formula & space group & theory & remark & ΔE$_{mix}$ vs. P21/m Pd$_{4}$SiGe$_{3}$ and P21/m Ni$_{4}$SiGe$_{3}$ [meV per atom] \\
\hline
Ni$_{3}$PdSiGe$_{3}$ & No. 6 & optB86b-vdW & doubtful: it includes the strain energy of another functional's geometry & 17.20 \\